aqueous-phase reaction of SiH3-OH with F⁻ that breaks the Si–O bond, 1 M etchant, 3 more waters treated explicitly, associative channel; ωB97M-V/C-PCM//B3LYP-D4 (remark: this method missed its lab check); free energy of the pre-reaction complex with respect to the isolated reactants at 25 °C: 17.7 kJ/mol; Gibbs free energy change at 25 °C from the separated reactants to transition state 1 (Si-F bond-forming step): 36.9 kJ/mol; ΔG(separated reactants → intermediate adduct) at 25 °C: 20.8 kJ/mol; ΔG(separated reactants → product complex) at 25 °C: 21.5 kJ/mol
Si–N bond cleavage by aqueous OH⁻ in the silicon nitride cluster model Si(NHSiH3)F2-NHSiH3, 1 M etchant, 3 more waters treated explicitly, associative channel; ωB97M-V/C-PCM//B3LYP-D4 (remark: this method missed its lab check); free energy of the pre-reaction complex with respect to the isolated reactants at 25 °C: 27.7 kJ/mol; ΔG at 25 °C from the separated reactants to the first transition state (Si–O bond formation with hydrogen transfer): 35.7 kJ/mol; Gibbs free energy of the first intermediate (adduct) relative to the separated reactants at 25 °C: -52.6 kJ/mol; free energy of the hydrogen-transfer transition state TS2 with respect to the isolated reactants at 25 °C: 1.6 kJ/mol; second-intermediate free energy referenced to the free reactants (adduct, 25 °C): -2.0 kJ/mol; ΔG(separated reactants → product complex) at 25 °C: -74.9 kJ/mol
the aqueous cleavage of the Si-H bond of Si(SiH3)F2-H (a cluster model of silicon) by HF2⁻, 3 further explicit waters, etchant at 1 mol/L, associative path; ωB97M-V/C-PCM//B3LYP-D4 (remark: this method missed its lab check); free energy of the pre-reaction complex with respect to the isolated reactants at 25 °C: 15.6 kJ/mol; Gibbs free energy change at 25 °C from the separated reactants to transition state 1 (Si-F bond-forming step): 16.9 kJ/mol; Gibbs free energy of the first intermediate (adduct) relative to the separated reactants at 25 °C: -0.3 kJ/mol; ΔG(TS2, Si–F formation + H transfer) vs. separated reactants at 25 °C: 31.2 kJ/mol; second-intermediate free energy referenced to the free reactants (adduct, 25 °C): 34.1 kJ/mol; Gibbs energy of the third transition state relative to the separated reactants (Si-H breaks and H transfer, 25 °C): 36.2 kJ/mol
the aqueous oxidation of the Ge-Sn bond of GeH2(OH)-SnH3 (a cluster model of GeSn) by HO2⁻, 3 further explicit waters, etchant at 1 mol/L, one-step oxidation; LC-ωPBE-D3(BJ)/SMD//B3LYP-D4 (remark: this method missed its lab check); free energy of the pre-reaction complex with respect to the isolated reactants at 25 °C: 13.2 kJ/mol; Gibbs energy of the transition state relative to the separated reactants (Ge-O forms, Sn-O forms, Ge-Sn breaks, O-O breaks and H transfer, 25 °C): 92.7 kJ/mol; ΔG(separated reactants → product complex) at 25 °C: -336.9 kJ/mol
splitting of Ge(OH)3-Cl at the Ge-Cl bond by F⁻ under aqueous conditions, 1 M etchant, 3 more waters treated explicitly, associative channel; PBE0-D3(BJ)/SMD//B3LYP-D4 (remark: this method missed its lab check); free energy of the pre-reaction complex with respect to the isolated reactants at 25 °C: 4.6 kJ/mol; Gibbs free energy change at 25 °C from the separated reactants to transition state 1 (Ge-F bond-forming step): 23.9 kJ/mol; ΔG(separated reactants → intermediate adduct) at 25 °C: -10.7 kJ/mol; ΔG of TS2 vs. separated reactants (Ge–Cl cleavage, 25 °C): -4.3 kJ/mol; ΔG(separated reactants → product complex) at 25 °C: -20.2 kJ/mol
OH⁻ attack on the H-rich nitride or polysilazane model cluster SiH(NH2)2-NHSiH3 in water with rupture of the Si–N bond, 1 M etchant, 3 more waters treated explicitly, associative channel; ωB97M-V/C-PCM//B3LYP-D4 (remark: this method missed its lab check); free energy of the pre-reaction complex with respect to the isolated reactants at 25 °C: 33.6 kJ/mol; Gibbs free energy change at 25 °C from the separated reactants to transition state 1 (Si-O bond-forming step): 53.1 kJ/mol; Gibbs free energy of the first intermediate (adduct) relative to the separated reactants at 25 °C: 19.6 kJ/mol; free energy of the hydrogen-transfer transition state TS2 with respect to the isolated reactants at 25 °C: 55.2 kJ/mol; second-intermediate free energy referenced to the free reactants (adduct, 25 °C): 49.0 kJ/mol; Gibbs free energy of TS3 (Si-N bond cleavage) relative to the separated reactants at 25 °C: 53.0 kJ/mol
aqueous-phase scission of the gallium–nitrogen bond in Ga(OH)2(H2O)-NHGa(OH)2(H2O) (a molecular model for GaN) by H3PO4, pathway with the entering group first bound to the metal, at 1 M etchant with 3 more explicit waters; ωB97M-V/C-PCM//B3LYP-D4 (remark: this method missed its lab check; includes the metal's uptake of water; the metal may hold too few waters; forms with a further bridge, which can be much lower, were left out); free energy of the pre-reaction complex with respect to the isolated reactants at 25 °C: -3.6 kJ/mol; relative free energy of the pre-cleavage intermediate carrying a new non-aqua ligand on the metal (25 °C, sum of isolated reactants set to zero): -58.2 kJ/mol; relative Gibbs energy of TS2 (Ga-N cleavage and H transfer, 25 °C, separated reactants = 0): 17.7 kJ/mol; ΔG(separated reactants → product complex) at 25 °C: -61.0 kJ/mol
[B(OH)F2-F]⁻ + OH⁻ reaction (B–F bond cleavage, aqueous), dissociative mechanism, 3 additional explicit waters, etchant concentration 1 mol/L; PBE0-D3(BJ)/SMD//B3LYP-D4 (remark: this method missed its lab check; continuum solvation is poor at so high a charge); free energy of the pre-reaction complex with respect to the isolated reactants at 25 °C: 32.6 kJ/mol; Gibbs energy of the first transition state relative to the separated reactants (B-F breaks, 25 °C): 84.3 kJ/mol; Gibbs energy of the reaction intermediate referenced to the infinitely separated reactants (after bond scission, with no group in its place, 25 °C): 64.5 kJ/mol; G_rel(TS2) at 25 °C (B–O bond making, isolated reactants = 0): 86.1 kJ/mol; ΔG(separated reactants → product complex) at 25 °C: -2.7 kJ/mol
the aqueous cleavage of the Si-H bond of SiH(SiH3)2-H (a cluster model of silicon) by water (helped by H3PO4), 3 further explicit waters, etchant at 1 mol/L, direct path with no adduct; DLPNO-CCSD(T)/CBS//B3LYP-D4 plus ωB97M-V/SMD solvation (remark: this method missed its lab check); free energy of the pre-reaction complex with respect to the isolated reactants at 25 °C: 31.4 kJ/mol; ΔG(separated reactants → TS) at 25 °C for Si–H rupture accompanied by Si–O formation and 4 H transfers: 151.4 kJ/mol; ΔG(separated reactants → product complex) at 25 °C: -11.5 kJ/mol
In-As hydrolysis step in acidic wet etching of InAs (modeled by the InCl2(H2O)-AsH2 cluster) with aqueous H3O⁺, hydrolytic pathway, 1 M etchant, 3 added explicit waters; ωB97M-V/C-PCM//B3LYP-D4 (remark: this method missed its lab check; includes the metal's uptake of water; the metal may hold too few waters); free energy of the pre-reaction complex with respect to the isolated reactants at 25 °C: 46.7 kJ/mol; Gibbs energy at 25 °C of the hydrogen-transfer transition state TS1 with respect to the infinitely separated reactants: 91.2 kJ/mol; Gibbs energy of the reaction intermediate referenced to the infinitely separated reactants (bond still intact, nothing newly coordinated to the metal except water, 25 °C): 22.6 kJ/mol; ΔG(separated reactants → product complex) at 25 °C: 15.5 kJ/mol
Si–O bond-breaking reaction of H3PO4 with the aluminum silicate cluster Si(OH)3-OAl(OH)2(H2O) in water, 1 M etchant, 3 more waters treated explicitly, associative channel; ωB97M-V/SMD//B3LYP-D4 (remark: this method missed its lab check; includes the metal's uptake of water; the metal may hold too few waters; forms with a further bridge, which can be much lower, were left out); free energy of the pre-reaction complex with respect to the isolated reactants at 25 °C: -10.1 kJ/mol; Gibbs free energy of the first transition state (Si-O bond formation and 2 H transfers) relative to the separated reactants at 25 °C: 43.4 kJ/mol; Gibbs free energy of the first intermediate (adduct) relative to the separated reactants at 25 °C: 25.4 kJ/mol; free energy of the hydrogen-transfer transition state TS2 with respect to the isolated reactants at 25 °C: 43.4 kJ/mol; second-intermediate free energy referenced to the free reactants (adduct, 25 °C): 34.8 kJ/mol; Gibbs free energy of the third transition state (Si–O cleavage with 2 H transfers) relative to the separated reactants at 25 °C: 47.9 kJ/mol
the aqueous cleavage of the Ga-As bond of GaCl2(H2O)-AsH2 (a cluster model of GaAs) by water, 3 further explicit waters, in pure water, hydrolysis; r2SCAN-D4/SMD//B3LYP-D4 (remark: this method missed its lab check; includes the metal's uptake of water; the metal may hold too few waters); free energy of the pre-reaction complex with respect to the isolated reactants at 25 °C: -9.0 kJ/mol; Gibbs energy at 25 °C of the hydrogen-transfer transition state TS1 with respect to the infinitely separated reactants: 44.0 kJ/mol; Gibbs energy of the reaction intermediate referenced to the infinitely separated reactants (bond still intact, nothing newly coordinated to the metal except water, 25 °C): 29.1 kJ/mol; ΔG of TS2 vs. separated reactants (Ga–As cleavage, 25 °C): 40.5 kJ/mol; ΔG(separated reactants → product complex) at 25 °C: -2.6 kJ/mol
aqueous cleavage of the Si-O bond of SiF2-O in the ring SiF2O(SiH2O)4 (a cluster model of SiO2) by water (helped by H3PO4), 1 M etchant, 3 more waters treated explicitly, associative channel; LC-ωPBE-D3(BJ)/SMD//B3LYP-D4 (remark: this method missed its lab check); free energy of the pre-reaction complex with respect to the isolated reactants at 25 °C: 20.8 kJ/mol; ΔG at 25 °C from the separated reactants to the first transition state (Si–O bond formation with hydrogen transfer): 45.9 kJ/mol; Gibbs free energy of the first intermediate (adduct) relative to the separated reactants at 25 °C: 39.7 kJ/mol; second-intermediate free energy referenced to the free reactants (adduct, 25 °C): 38.6 kJ/mol; Gibbs free energy of TS3 (Si-O bond cleavage) relative to the separated reactants at 25 °C: 57.8 kJ/mol; ΔG(separated reactants → product complex) at 25 °C: 19.6 kJ/mol
the aqueous cleavage of the Si-N bond of SiF2-NH in the ring SiF2NH(SiH2NH)2 (a cluster model of silicon nitride) by OH⁻, 3 further explicit waters, etchant at 1 mol/L, associative path; ωB97M-V/SMD//B3LYP-D4 (remark: this method missed its lab check); free energy of the pre-reaction complex with respect to the isolated reactants at 25 °C: 27.1 kJ/mol; Gibbs free energy change at 25 °C from the separated reactants to transition state 1 (Si-O bond-forming step): 53.5 kJ/mol; Gibbs free energy of the first intermediate (adduct) relative to the separated reactants at 25 °C: -29.5 kJ/mol; free energy of the hydrogen-transfer transition state TS2 with respect to the isolated reactants at 25 °C: 13.5 kJ/mol; second-intermediate free energy referenced to the free reactants (adduct, 25 °C): 7.0 kJ/mol; ΔG(separated reactants → product complex) at 25 °C: -81.1 kJ/mol
aqueous cleavage of the Si-O bond of Si(CH=CH2)(OH)2-OSiH3 (a cluster model of a low-k film or a silane's monolayer) by water, extra explicit H2O: 3, medium: pure water, mechanism: associative; ωB97M-V/C-PCM//B3LYP-D4 (remark: this method missed its lab check); free energy of the pre-reaction complex with respect to the isolated reactants at 25 °C: 11.2 kJ/mol; ΔG(separated reactants → intermediate adduct) at 25 °C: 104.7 kJ/mol; ΔG(separated reactants → product complex) at 25 °C: 28.2 kJ/mol
HF-induced B–O bond rupture in aqueous solution for the borosilicate glass model BF2-OSi(OH)3, 1 M etchant, 3 more waters treated explicitly, associative channel; r2SCAN-D4/SMD//B3LYP-D4 (remark: this method missed its lab check); free energy of the pre-reaction complex with respect to the isolated reactants at 25 °C: 7.9 kJ/mol; ΔG(separated reactants → intermediate adduct) at 25 °C: -51.8 kJ/mol; ΔG(separated reactants → product complex) at 25 °C: -44.0 kJ/mol
aqueous cleavage of the Si-O bond of Si(CH2SiH3)(OH)2-OSiH3 (a cluster model of a low-k film or a silane's monolayer) by F⁻, 1 M etchant, 3 more waters treated explicitly, associative channel; LC-ωPBE-D3(BJ)/SMD//B3LYP-D4 (remark: this method missed its lab check); free energy of the pre-reaction complex with respect to the isolated reactants at 25 °C: 24.6 kJ/mol; Gibbs free energy change at 25 °C from the separated reactants to transition state 1 (Si-F bond-forming step): 55.7 kJ/mol; ΔG(separated reactants → intermediate adduct) at 25 °C: 49.9 kJ/mol; ΔG of TS2 vs. separated reactants (Si–O cleavage, 25 °C): 75.9 kJ/mol; ΔG(separated reactants → product complex) at 25 °C: 47.8 kJ/mol
the aqueous cleavage of the Si-C bond of Si(OSiH3)3-CH3 (a cluster model of a low-k organosilicate) by water (helped by ethylenediamine), 3 further explicit waters, etchant at 1 mol/L, associative path; ωB97M-V/SMD//B3LYP-D4 (remark: this method missed its lab check); free energy of the pre-reaction complex with respect to the isolated reactants at 25 °C: 30.0 kJ/mol; ΔG at 25 °C from the separated reactants to the first transition state (Si–O bond formation with hydrogen transfer): 73.8 kJ/mol; ΔG(separated reactants → intermediate adduct) at 25 °C: 49.8 kJ/mol; Gibbs free energy change ΔG on going from the separated reactants to the second TS (Si–C scission and hydrogen transfer) at 25 °C: 154.7 kJ/mol; ΔG(separated reactants → product complex) at 25 °C: -74.2 kJ/mol
oxidative attack of H2O2 on the Ge–Ge bond of the SiGe model cluster GeH(GeH3)(SiH3)-GeH3 in aqueous solution, concerted oxidation with 3 additional explicit waters, etchant concentration 1 mol L⁻¹; ωB97M-V/SMD//B3LYP-D4 (remark: this method missed its lab check); free energy of the pre-reaction complex with respect to the isolated reactants at 25 °C: 27.0 kJ/mol; ΔG(separated reactants → product complex) at 25 °C: -318.2 kJ/mol
oxidation of the Si–C bond in SiF3-CH3 (a cluster model of a low-k organosilicate dielectric) by aqueous H2O2, 3 extra explicit H2O, [etchant] = 1 M, multistep oxidation pathway; ωB97M-V/SMD//B3LYP-D4 (remark: this method missed its lab check); free energy of the pre-reaction complex with respect to the isolated reactants at 25 °C: 28.7 kJ/mol; ΔG(separated reactants → intermediate adduct) at 25 °C: 54.0 kJ/mol; ΔG(separated reactants → product complex) at 25 °C: -307.0 kJ/mol
aqueous-phase scission of the niobium–oxygen bond in NbO(OH)2-ONbO(OH)2 (a molecular model for Nb2O5) by HCl, pathway with the new ligand coordinating to the metal first, 3 additional explicit waters, preformed etchant complex at 1 mol/L; LC-ωPBE-D3(BJ)/SMD//B3LYP-D4 (remark: this method missed its lab check; includes the metal's uptake of water; the metal may hold too few waters; forms with a further bridge, which can be much lower, were left out); free energy of the pre-reaction complex with respect to the isolated reactants at 25 °C: -33.3 kJ/mol; Gibbs free energy change at 25 °C from the separated reactants to transition state 1 (Nb-Cl bond-forming step): -9.3 kJ/mol; G(first intermediate) − G(separated reactants) at 25 °C (intermediate with the bond intact and a new non-water group on the metal): -49.0 kJ/mol; ΔG‡ of TS2 (2 H transfers) measured from the separated reactants at 25 °C: 0.4 kJ/mol; relative Gibbs energy ΔG of INT2 (bond uncleaved, incoming non-water group bound to the metal, 25 °C, separated reactants as zero): -27.0 kJ/mol; Gibbs free energy of TS3 (Nb-O bond cleavage) relative to the separated reactants at 25 °C: 5.7 kJ/mol
wet-etch step in which aqueous F⁻ together with NH4⁺ breaks the Si-O bond of Si(OSiH3)2(OH)-OSiH3 (cluster model for SiO2), 3 additional explicit water molecules, 1 M preassociated etchant, associative pathway; r2SCAN-D4/SMD//B3LYP-D4 (remark: this method missed its lab check); free energy of the pre-reaction complex with respect to the isolated reactants at 25 °C: 12.8 kJ/mol; Gibbs free energy change at 25 °C from the separated reactants to transition state 1 (Si-F bond-forming step): 38.6 kJ/mol; ΔG(separated reactants → intermediate adduct) at 25 °C: 23.3 kJ/mol; ΔG of TS2 vs. separated reactants (Si–O cleavage, 25 °C): 63.7 kJ/mol; ΔG(separated reactants → product complex) at 25 °C: 18.8 kJ/mol
the aqueous oxidation of the Si-Si bond of SiH(SiH3)F-SiH3 (a cluster model of silicon) by HO2⁻, 3 further explicit waters, etchant at 1 mol/L, multistep oxidation; LC-ωPBE-D3(BJ)/SMD//B3LYP-D4 (remark: this method missed its lab check); free energy of the pre-reaction complex with respect to the isolated reactants at 25 °C: 11.8 kJ/mol; Gibbs free energy of the first intermediate (adduct) relative to the separated reactants at 25 °C: 14.1 kJ/mol; Gibbs energy of the second transition state relative to the separated reactants (Si-O forms and Si-O breaks, 25 °C): 20.3 kJ/mol; Gibbs energy of the second intermediate relative to the separated reactants (with the bond whole, 25 °C): 11.4 kJ/mol; Gibbs energy of the third transition state relative to the separated reactants (Si-O forms and Si-O breaks, 25 °C): 25.6 kJ/mol; Int3 adduct free energy vs. free reactants (25 °C): -31.7 kJ/mol
Si–O bond-breaking step in the wet etching of SiO2 (modeled by the Si(OSiH3)(OH)2-OSiH3 cluster) by aqueous HF with HCl, 3 additional explicit water molecules, 1 M preassociated etchant, associative pathway; LC-ωPBE-D3(BJ)/SMD//B3LYP-D4 (remark: this method missed its lab check); free energy of the pre-reaction complex with respect to the isolated reactants at 25 °C: 15.7 kJ/mol; Gibbs free energy of the first transition state (Si-F bond formation and 3 H transfers) relative to the separated reactants at 25 °C: 64.2 kJ/mol; Gibbs free energy of the first intermediate (adduct) relative to the separated reactants at 25 °C: 28.7 kJ/mol; second-intermediate free energy referenced to the free reactants (adduct, 25 °C): 42.1 kJ/mol; Int3 adduct free energy vs. free reactants (25 °C): 40.4 kJ/mol; G(TS4) − G(separated reactants) for Si-O cleavage at 25 °C: 43.8 kJ/mol
aqueous oxidation of the Si-H bond of Si(OSiH3)(SiH3)2-H (a cluster model of silicon's native oxide) by H2O2, 3 extra explicit H2O, [etchant] = 1 M, multistep oxidation pathway; ωB97M-V/C-PCM//B3LYP-D4 (remark: this method missed its lab check); free energy of the pre-reaction complex with respect to the isolated reactants at 25 °C: 35.3 kJ/mol; ΔG(separated reactants → intermediate adduct) at 25 °C: 88.1 kJ/mol; relative Gibbs energy of TS2 at 25 °C (forming H-O, breaking Si-H and O-O, transferring H, separated reactants = 0): 136.0 kJ/mol; ΔG(separated reactants → product complex) at 25 °C: -414.8 kJ/mol
the aqueous cleavage of the W-O bond of WO2(OH)-OWO2OH (a cluster model of WO3) by F⁻, 3 further explicit waters, etchant at 1 mol/L, a path on which the metal first binds the new group; r2SCAN-D4/SMD//B3LYP-D4 (remark: this method missed its lab check; includes the metal's uptake of water; the metal may hold too few waters; forms with a further bridge, which can be much lower, were left out); free energy of the pre-reaction complex with respect to the isolated reactants at 25 °C: -47.9 kJ/mol; ΔG at 25 °C from the separated reactants to the first transition state (W–F bond formation with hydrogen transfer): -29.0 kJ/mol; G(first intermediate) − G(separated reactants) at 25 °C (intermediate with the bond intact and a new non-water group on the metal): -77.3 kJ/mol; free energy of the hydrogen-transfer transition state TS2 with respect to the isolated reactants at 25 °C: -53.7 kJ/mol; relative Gibbs energy ΔG of INT2 (bond uncleaved, incoming non-water group bound to the metal, 25 °C, separated reactants as zero): -54.1 kJ/mol; Gibbs free energy of TS3 (W-O bond cleavage) relative to the separated reactants at 25 °C: -40.3 kJ/mol
aqueous cleavage of the Si-O bond of Si(CH3)3-OSi(OH)3 (a cluster model of a silylated oxide or low-k film) by H3PO4, microsolvated by 3 additional H2O, c(etchant) = 1 mol/L, direct path without an adduct; ωB97M-V/SMD//B3LYP-D4 (remark: this method missed its lab check); free energy of the pre-reaction complex with respect to the isolated reactants at 25 °C: 15.8 kJ/mol; Gibbs energy of the transition state relative to the separated reactants (Si-O forms, Si-O breaks and H transfer, 25 °C): 102.8 kJ/mol; ΔG(separated reactants → product complex) at 25 °C: 14.8 kJ/mol
aqueous cleavage of the B-O bond of B(OH)2-OPO(OH)2 (a cluster model of borophosphosilicate glass) by HF2⁻, 1 M etchant, 3 more waters treated explicitly, associative channel; LC-ωPBE-D3(BJ)/SMD//B3LYP-D4 (remark: this method missed its lab check); free energy of the pre-reaction complex with respect to the isolated reactants at 25 °C: -27.4 kJ/mol; ΔG at 25 °C from the separated reactants to the first transition state (B–F bond formation with hydrogen transfer): 7.4 kJ/mol; ΔG(separated reactants → intermediate adduct) at 25 °C: -28.0 kJ/mol; ΔG of TS2 vs. separated reactants (B–O cleavage, 25 °C): -6.4 kJ/mol; ΔG(separated reactants → product complex) at 25 °C: -32.6 kJ/mol
the aqueous cleavage of the Si-O bond of Si(OH)3-OSiH3 (a cluster model of SiO2) by acid hydrolysis with H3O⁺, 2 further explicit waters, etchant at 1 mol/L, associative path; PBE0-D3(BJ)/SMD//B3LYP-D4 (remark: this method missed its lab check; probably too high, as the hydronium must stay beside the bond); free energy of the pre-reaction complex with respect to the isolated reactants at 25 °C: 18.2 kJ/mol; ΔG at 25 °C from the separated reactants to the first transition state (Si–O bond formation with hydrogen transfer): 82.0 kJ/mol; ΔG(separated reactants → intermediate adduct) at 25 °C: 75.6 kJ/mol; relative Gibbs energy of TS2 (Si-O cleavage and H transfer, 25 °C, separated reactants = 0): 81.8 kJ/mol; ΔG(separated reactants → product complex) at 25 °C: 43.6 kJ/mol
Si-N cleavage by F⁻(aq) + NH4⁺(aq) in Si(NH2)3-NHSiH3 (SiN cluster model), 3 additional explicit water molecules, 1 M preassociated etchant, associative pathway; LC-ωPBE-D3(BJ)/SMD//B3LYP-D4 (remark: this method missed its lab check); free energy of the pre-reaction complex with respect to the isolated reactants at 25 °C: 24.4 kJ/mol; Gibbs free energy change at 25 °C from the separated reactants to transition state 1 (Si-F bond-forming step): 58.7 kJ/mol; Gibbs free energy of the first intermediate (adduct) relative to the separated reactants at 25 °C: 42.0 kJ/mol; free energy of the hydrogen-transfer transition state TS2 with respect to the isolated reactants at 25 °C: 46.8 kJ/mol; second-intermediate free energy referenced to the free reactants (adduct, 25 °C): 25.2 kJ/mol; ΔG(separated reactants → product complex) at 25 °C: -38.9 kJ/mol
the aqueous cleavage of the Si-Si bond of SiF-Si across the dimer of a nine-atom cage cut from Si(100) and capped with H (a cluster model of silicon) by F⁻, 3 further explicit waters, etchant at 1 mol/L, associative path; ωB97M-V/C-PCM//B3LYP-D4 (remark: this method missed its lab check); free energy of the pre-reaction complex with respect to the isolated reactants at 25 °C: 40.5 kJ/mol; Gibbs free energy of the first intermediate (adduct) relative to the separated reactants at 25 °C: 14.6 kJ/mol; Gibbs energy of the 2nd intermediate with respect to the infinitely separated reactants at 25 °C (bond ruptured, new group attached to the centre): 20.6 kJ/mol; G_rel of intermediate 3 (bond cleaved, new substituent on the central atom, 25 °C, zero at isolated reactants): 17.0 kJ/mol; free energy of the H-transfer transition state TS4 relative to the isolated reactants at 25 °C: 31.2 kJ/mol; ΔG(separated reactants → product complex) at 25 °C: -99.8 kJ/mol
the aqueous cleavage of the Ge-N bond of Ge(OH)3-NH2 (a cluster model of the oxidised surface of a nitride of Ge) by water, 3 further explicit waters, in pure water, associative path; r2SCAN-D4/SMD//B3LYP-D4 (remark: this method missed its lab check); free energy of the pre-reaction complex with respect to the isolated reactants at 25 °C: 1.6 kJ/mol; Gibbs free energy of the first transition state (Ge-O bond formation and 2 H transfers) relative to the separated reactants at 25 °C: 21.6 kJ/mol; ΔG(separated reactants → intermediate adduct) at 25 °C: -25.6 kJ/mol; ΔG of TS2 vs. separated reactants (Ge–N cleavage, 25 °C): -1.9 kJ/mol; ΔG(separated reactants → product complex) at 25 °C: -25.1 kJ/mol